Hf3ZrC3N (space group #8), neutral N-site vacancy (V_N) (next to 3 Hf and 3 Zr), 48-atom supercell, referenced to the pure elements
functional: HSE
remark: doubtful: it includes the strain energy of another functional's geometry
ΔEf: 3.1 eV

IrNi2Ge2Si (space group #99)
functional: GGA-PBEsol
computed energy gap: 0.0 eV